Computed values

With HSE06 ΔSCF on r²SCAN geometries, we obtain for a F–vacancy defect pair (F_O–V_Hf) in zircon-type hafnium silicate (charge -1, atom: Hf with 7 O at 1.97 to 2.28 Å and 1 F at 2.43 Å, 2.4 Å from the defect) (remark: such values missed their lab check, which had only other elements; the frozen core may make Hf's shifts 10 to 20% too large) a Hf 4f core-level shift relative to the perfect crystal of -0.32 eV.
Calculations on a Hf atom (bonded to 6 O at 1.94 to 2.44 Å; 2.0 Å from the defect's centre; 3.4 Å into the amorphous HfO2 from the SiO2/HfO2 interface nearest the channel's upper face) at an O vacancy (charge +2; 3.5 Å into the amorphous HfO2 from the SiO2/HfO2 interface nearest the channel's upper face) in a stack of HfO2/SiO2 on Si(110) with HSE06 ΔSCF (remark: atoms' shifts narrowly missed their lab check; one small model of the interface; includes a wider rearrangement of the stack; atoms move off their sites; the defect has rebonded away from its first site; a final state kept from drawing electrons into an empty level; the frozen core made Hf's shifts 21% too large in test molecules) yield a Hf 4f core-level shift with respect to the mean binding energy in the interior of a-HfO2 without the defect of 0.52 eV.
Calculations on a Hf atom (bonded to 6 O at 1.92 to 2.62 Å; 2.4 Å from the defect's centre; 1.3 Å into the orthorhombic Hf0.5Zr0.5O2 from the interface) at an O vacancy (charge -2; 3.0 Å into the orthorhombic Hf0.5Zr0.5O2 from the interface) in a stack of orthorhombic Hf0.5Zr0.5O2(100) on amorphous SiO2 with HSE06 ΔSCF (remark: atoms' shifts narrowly missed their lab check; one small model of the interface; the alloy is an ordered stand-in; the frozen core made Hf's shifts 21% too large in test molecules) yield a Hf 4f core-level shift from the average line within undefected orthorhombic-phase Hf0.5Zr0.5O2 of -1.60 eV.
With HSE06 ΔSCF on r²SCAN geometries, we obtain for a Sr–vacancy defect pair (Sr_Hf–V_O) in monoclinic hafnium oxide (charge 0, on the O site with 3 Hf at 2.04 to 2.14 Å, atom: Hf with 6 O at 2.02 to 2.15 Å, 2.3 Å from the defect) (remark: such values missed their lab check, which had only other elements; the frozen core may make Hf's shifts 10 to 20% too large) a Hf 4f core-level shift relative to the perfect crystal of 0.32 eV.
Calculations on a F–Sc defect pair (F_O–Sc_Hf) in HZO (HfZrO4) (Pc) (polar orthorhombic phase, Hf and Zr in alternate (001) planes, charge 0, on the O site with 2 Hf at 2.04 to 2.13 Å and 1 Zr at 2.17 Å, atom: Hf with 6 O at 2.02 to 2.23 Å and 1 F at 2.25 Å, 2.3 Å from the defect) with r²SCAN ΔSCF (remark: such values missed their lab check, which had only other elements; the frozen core may make Hf's shifts 10 to 20% too large) yield a Hf 4f core-level shift relative to the perfect crystal of 0.19 eV, an initial-state Hf 4f binding-energy shift with respect to the pristine crystal of 0.17 eV and a final-state relaxation contribution to the Hf 4f BE shift from the perfect-lattice value of 0.02 eV.
With PBEsol ΔSCF on HSE06 geometries, we obtain for a Hf atom (bonded to 8 O at 2.00 to 2.60 Å; 3.4 Å from the defect's centre; 3.0 Å into the amorphous HfO2 from the interface) at an O vacancy with added N (charge +5; 0.3 Å into the amorphous HfO2 from the interface) in a stack of amorphous HfO2 on amorphous InGa3Zn2O8 (remark: atoms' shifts narrowly missed their lab check; one small model of the interface; includes a wider rearrangement of the stack; atoms move off their sites; the frozen core made Hf's shifts 21% too large in test molecules) a Hf 4f core-level shift relative to the same atom in the defect-free structure of 0.55 eV, an initial-state part of the defect-induced Hf 4f BE shift (same atom, with vs. without the defect) of 0.59 eV and a final-state contribution to the Hf 4f core-level shift relative to the same atom without the defect of -0.04 eV.
With PBEsol ΔSCF on HSE06 geometries, we obtain for a Hf atom (bonded to 5 O at 2.03 to 2.76 Å; 1.8 Å from the defect's centre; 0.5 Å into the amorphous HfO2 from the interface) at an O vacancy (charge -2; 0.5 Å into the amorphous HfO2 from the interface) in a stack of a-HfO2 on a-Al2O3 (remark: atoms' shifts narrowly missed their lab check; one small model of the interface; includes a wider rearrangement of the stack; the frozen core made Hf's shifts 21% too large in test molecules) a Hf 4f core-level shift with respect to the mean binding energy in the interior of a-HfO2 without the defect of -0.82 eV, a Hf 4f initial-state shift with respect to the average binding energy in the interior of the amorphous HfO2 without the defect of -0.30 eV and a screening contribution to the Hf 4f binding-energy shift with respect to the average inside the a-HfO2 without the defect of -0.52 eV.
With PBEsol ΔSCF on HSE06 geometries, we obtain for a Hf atom (bonded to 6 O at 1.99 to 2.23 Å; 5.5 Å from the defect's centre; 1.0 Å into the amorphous HfO2 from the interface) at a Ga vacancy with added 2 H (charge -1; 4.0 Å into the amorphous InGaZnO4 from the interface) in a stack of amorphous HfO2 on amorphous InGaZnO4 (remark: atoms' shifts narrowly missed their lab check; one small model of the interface; includes a wider rearrangement of the stack; the passivant doesn't stay bonded at the defect; the frozen core made Hf's shifts 21% too large in test molecules) a Hf 4f core-level shift with respect to the mean binding energy in the interior of a-HfO2 without the defect of -0.31 eV, a Hf 4f initial-state shift with respect to the average binding energy in the interior of the amorphous HfO2 without the defect of -0.39 eV and a screening contribution to the Hf 4f binding-energy shift with respect to the average inside the a-HfO2 without the defect of 0.08 eV.
Calculations on a Hf atom (bonded to 4 O at 1.94 to 2.16 Å, 1 H at 2.17 Å and 1 Se at 3.26 Å; bonded to the added H; 1.5 Å into the amorphous HfO2 from the interface) at an O vacancy with added H (charge +1; 1.9 Å into the amorphous HfO2 from the interface) in a stack of a-HfO2/1L-WSe2 heterostructure with r²SCAN ΔSCF on HSE06+D3(BJ) geometries (remark: atoms' shifts narrowly missed their lab check; one small model of the interface; the frozen core made Hf's shifts 21% too large in test molecules) yield a Hf 4f core-level shift with respect to the mean binding energy in the interior of a-HfO2 without the defect of 0.39 eV.